Calculated properties

| Compound | Space group | System | Method | Remark | Result |
|---|---|---|---|---|---|
| CH2CCH on the Al/Cu-terminated η2-CuAl(001) surface, with a the longest and b the shortest cell axis | - | - | RPBE//rev-vdW-DF2 | the same calculation in rev-vdW-DF2 missed its lab check | formation energy relative to CH4(g) and H2(g) 4.30 eV |
| dried a-SiO2 with strained, exposed Si atoms and 1.4 free OH groups per nm² | - | Cl atom (bonded to Hf, and to Si of the surface; Cl-Hf 2.69 Å, Cl-surface Si 2.26 Å) of intact adsorbed HfCp2Cl2, θ = 0.69 nm⁻² | r2SCAN ΔSCF on r2SCAN+rVV10 geometries | its lab check passed, but had no case like this; one small patch, and a learned potential made the glass; the surface is metastable, as it has a lower form | binding energy Eb of the chlorine 2p3/2 level with respect to the vacuum level of the surface without adsorbates (calibrated to one measured line) 205.60 eV |
| a-In–Ga–Zn–O with cation ratio In:Ga:Zn = 3:2:1 | - | In atom (bonded to 6 O at 2.11 to 2.29 Å), no defects, quench #3 | r2SCAN with semicore states | such values missed their lab check, which had only other elements; a learned potential made the glass; the sign means little, as η is near 1 | ¹¹⁵In quadrupolar coupling constant C_Q -151 MHz |
| gaseous Hf(SiMe3)(OMe)3 | - | name: trimethoxo(trimethylsilyl)hafnium | binary-encounter-Bethe (BEB) theory on G0W0 levels//ωB97X-D3(BJ) | not checked against measurements | kiz (Maxwellian, Te = 2 eV) 1.3e-15 m³/s; kiz (Maxwellian, Te = 3 eV) 8.6e-15 m³/s; kiz (Maxwellian, Te = 5 eV) 5e-14 m³/s; kiz (Maxwellian, Te = 10 eV) 2.5e-13 m³/s |
| As vacancy near the interface of Al2O3 on As-terminated GaAs(001) | - | 9.4 Å into the GaAs from interface 1, the upper As-terminated (001) face of GaAs against Al2O3, at a site bonded to 4 Ga | DFT-HSE06 | one site in one model; this method missed its lab check; includes rebonding | mass-weighted atomic displacement on charge capture or emission, ΔQ (+1/-1) 15.0 amu^½ Å |
| β-Si3N4(0001) with 6.0 NH2 and 6.0 NH per nm² | - | band of the antisymmetric N-H stretch of NH2 bonded to Hf (3 modes per cell) at the reacting site before the step N-H* + N-Hf(NH2)3* → (N)2Hf(NH2)2* + NH3 (earlier: HfCl4 binds at N-H and loses Cl as HCl, then NH3 replaces the grafted group's Cl with NH2, releasing HCl (three times)), 1.5 nm² cell | r2SCAN+rVV10 | - | mean internuclear distance r of the bonds taking part in the stretch 1.013 Å; longitudinal interatomic force constant (Cartesian IFC) of the bond 41.3 eV/Å² |
| CH2CHCCH(ads) on Ir(100) | - | - | rev-vdW-DF2 | - | change in zero-point energy upon adsorption 0.05 eV; net QTAIM charge on the adsorbate -0.43 e; adsorption-induced work function change at a coverage of one adsorbate per 1.19 nm² -0.61 eV; highest harmonic wavenumber of the adsorbate 3018 cm^-1 |
| 3C-GaP | - | Sn dopant on a P site (Sn_P), net charge +1, S = 1 spin state, roughly trigonal (C_3v) | DFT-HSE06 | the ground state is unsure | spin population summed over all Ga atoms 0.61 electrons; spin population summed over all P atoms 0.83 electrons; spin population summed over all Sn atoms 0.56 electrons |
| indium gallium oxide (amorphous, 2 In per 1 Ga) | - | O atom (bonded to 3 In and 1 Ga; 3.13 Å from the defect) at interstitial H (charge +1; as a hydroxyl; nearest metals In at 2.5 Å, In at 2.5 Å, In at 2.6 Å, In at 2.9 Å and Ga at 3.0 Å) | DFT-r2SCAN | not checked against measurements; a learned potential made the glass; without the cell's charged background, about 0.2 eV higher per unit of positive charge; with the core hole its sign may differ | initial-state contribution to the O 1s binding energy shift from the average over O atoms in the defect-free film -0.21 eV; O 1s binding energy shift in the initial-state approximation, relative to the same atom without the defect 0.16 eV |
| InGaZnO4 in the amorphous phase | - | O atom (bonded to 2 In and 2 Zn; 2.78 Å from the defect) at an O vacancy with one H 2.3 Å away (charge -1; as H on metal; the missing O was bonded to 1 In and 2 Ga; the metals nearest to the vacant site are Ga at 1.5 Å, Zn at 1.6 Å, Zn at 2.3 Å, Ga at 2.5 Å and Ga at 3.0 Å) | DFT-r2SCAN | not checked against measurements; a learned potential made the glass; metals trap two of the electrons, and in HSE06 such forms are almost never as stable as charge +1; without the cell's charged background, about 0.2 eV higher per unit of positive charge; with the core hole its sign may differ | initial-state contribution to the O 1s binding energy shift from the average over O atoms in the defect-free film -0.32 eV; O 1s binding energy shift in the initial-state approximation, relative to the same atom without the defect -0.40 eV |
| indium gallium oxide (amorphous, 3 In per 1 Ga) | - | Ga atom (with a share of the trapped electrons; neighbours O at 1.86, 1.88 and 1.89 Å; nearest metal In at 2.74 Å; 1.31 Å from the defect) at an O vacancy with one H 3.6 Å away (charge -1; as H on metal; the missing O was bonded to 3 In and 1 Ga; the metals nearest to the vacant site are Ga at 1.3 Å, In at 1.7 Å, In at 2.6 Å, In at 2.6 Å and In at 3.7 Å) | DFT-r2SCAN | not checked against measurements; a learned potential made the glass; metals trap two of the electrons, and in HSE06 such forms are almost never as stable as charge +1; without the cell's charged background, about 0.2 eV higher per unit of positive charge; with the core hole its sign may differ | initial-state contribution to the Ga 1s binding energy shift from the average over Ga atoms in the defect-free film 0.51 eV; Ga 1s binding energy shift in the initial-state approximation, relative to the same atom without the defect 0.41 eV |
| amorphous In-Ga oxide (In:Ga = 1:1) | - | O atom (bonded to 2 In and 1 Ga; 3.20 Å from the defect) at an O vacancy (charge +2; the missing O was bonded to 3 In and 1 Ga; nearest metals In at 2.3 Å, Ga at 2.4 Å, In at 2.6 Å, In at 2.8 Å and In at 3.8 Å) | DFT-r2SCAN | such values missed their lab check; a learned potential made the glass | ¹⁷O C_Q 4.71 MHz; η (EFG) 0.66 |
| an O vacancy with Mg in place of Hf beside it near the interface of amorphous HfO2 on amorphous In2O3 | - | 0.6 Å into the amorphous In2O3 from interface 1 | HISS | one site in one model; shallow levels aren't counted; a nearby site is lower; a lower state of another sort isn't counted | thermodynamically stable charge state with EF at the valence band maximum of amorphous In2O3 2 e; defect charge state with the Fermi level at the conduction band edge of amorphous In2O3 0.00 e |
| elementary step CH3OH* → CH3O* + H* on Ru(0001) precovered with 1.3 cyclopentadienyl groups per nm² | - | simulation cell of 1.59 nm² in the surface plane | r2SCAN+rVV10//rev-vdW-DF2 | the same calculation in rev-vdW-DF2 missed its lab check on clean surfaces' barriers | reaction barrier measured from the adsorbed reactant 0.67 eV; reverse Ea relative to isolated adsorbed products 1.42 eV |
| clean RuAl(110) surface | - | etch step CF4(g) → CF3 (on 2 Ru) + F (on 1 Al and 1 Ru) (CF4 breaking its C-F bond), lateral cell area of 1.00 nm² | transition-state theory on RPBE//r2SCAN+rVV10 | not checked against measurements; its electronic state is in doubt; r2SCAN+rVV10's magnetism here may be an artefact | log10 of the gas-surface reaction rate per open site in s⁻¹ at 1 Torr and 25 °C, gas phase as the initial state -25.2; log10 of the gas-surface reaction rate per open site in s⁻¹ at 1 Torr and 250 °C, gas phase as the initial state -12.7; log10 of the gas-surface reaction rate per open site in s⁻¹ at 1 Torr and 600 °C, gas phase as the initial state -5.7 |
| surface dissociation step SiClCH2CHCH2* + * → SiCH2CHCH2* + Cl* on Co/Si-terminated CoSi2(110) | - | - | rev-vdW-DF2 | - | TS Si···Cl distance (bond cleavage) 2.85 Å; TS imaginary mode frequency with a frozen slab (absolute value) 45 cm^-1; Bader charge on the adsorbate in the transition state (net) -0.32 e; change in forward activation energy on including zero-point energy -0.03 eV |
| single tantalum adatom on nickel (111) subjected to 1.5% in-plane biaxial compression | - | - | transition-state theory on RPBE | not checked against measurements; only a scale, as the barrier is under 3 kT | Γ_hop per path in the easiest direction at 100 °C 1.5e+11 s⁻¹; Γ_hop per path in the easiest direction at 250 °C 3.3e+11 s⁻¹; Γ_hop per path in the easiest direction at 400 °C 5.1e+11 s⁻¹ |
| cubic Al3Sc | Pm-3m | random distribution of Ar on the Sc sublattice, 5.8 defects per 100 lattice sites, i.e. 23% of the Sc sublattice | DFT-PBEsol | many defects may have changed form on relaxing | minimum Ar–Ar nearest-neighbor distance 2.73 Å; minimum interatomic distance r_min for Ar-Sc pairs 3.29 Å; minimum interatomic distance r_min for Ar-Al pairs 2.36 Å; minimum Sc–Sc nearest-neighbor distance 3.72 Å; minimum interatomic distance r_min for Sc-Al pairs 2.75 Å; minimum Al–Al nearest-neighbor distance 2.46 Å |
| acetic acid adsorbed on bare amorphous Al2O3 | - | coverage 0.90 per nm², reacted: split into C2H3O2 (on Al) and H (on O), 1 O-H bond opened | rev-vdW-DF2//r2SCAN+rVV10 | not checked against measurements; one small patch, and a learned potential made the glass; other products may be lower | adsorption energy with surface reaction, referenced to the gas-phase molecule (exothermic negative) -2.26 eV |
| Al3Ti(110) slab with one Pd atom substituted at the Ti site 1.3 Å below its Al-terminated surface | - | - | RPBE on rescaled rev-vdW-DF2 geometries | the same calculation in rev-vdW-DF2 missed its lab check on pure metals | reaction energy ΔE for host + Pd(s) → Pd-substituted host + Ti(s) 0.12 eV; seg. energy (ref. like site at depth 4.0 Å, negative favors this site) 0.24 eV |
| Ge(100)-2×1 with both atoms of every dimer capped by a single H | - | reaction Ge-H* + SiCl4 → Ge-Cl* + SiHCl3 (ligand's swap with surface hydrogen), 1.28 nm² slab cell | r2SCAN+rVV10 | - | TS distance between the Ge and Cl atoms that become bonded 2.55 Å; TS distance between the Si and H atoms that become bonded 1.56 Å; transition-state interatomic distance of the Ge–H bond broken in the reaction 1.98 Å; transition-state interatomic distance of the Si–Cl bond broken in the reaction 2.21 Å; lower bound on ν‡ (imaginary mode, absolute value) 122 cm^-1 |
| amorphous Ga-Zn oxide (Ga:Zn = 1:2) | - | O atom (bonded to 4 Zn; 2.56 Å from the defect) at an O vacancy holding one H (charge +1; as H on metal; the missing O was bonded to 4 Zn; nearest metals Zn at 1.7 Å, Zn at 1.9 Å, Zn at 2.1 Å, Zn at 2.4 Å and Zn at 3.4 Å) | LAK on r2SCAN geometries | such values missed their lab check; a learned potential made the glass | ¹⁷O C_Q 1.98 MHz |
| a-In–Ga–Zn–O with cation ratio In:Ga:Zn = 5:1:6 | - | In atom (bonded to 5 O; to 6 O without the defect; 3.39 Å from the defect) at interstitial H (charge +1; as a hydroxyl; nearest metals In at 2.6 Å, Zn at 2.7 Å, In at 2.8 Å, In at 2.8 Å and Ga at 2.9 Å) | DFT-r2SCAN | such values missed their lab check, which had only other elements; a learned potential made the glass | ¹¹⁵In quadrupolar coupling constant C_Q 213 MHz; η (EFG) 0.66 |
| cubic Co | Fm-3m | step edge parallel to [011] between (100) terraces, vicinal (11 -1 1), 13.5 Å terraces, step height 1 ML, no reconstruction, Co site with CN = 7 for r_cut = 2.94 Å | DFT-PBEsol | - | displacement Δz from the ideal bulk site along the outward normal of the vicinal surface -0.12 Å; average bond length change relative to bulk -2.1 %; εd − EF (occupied states only) -2.05 eV; magnetic moment on the atom 1.82 μB |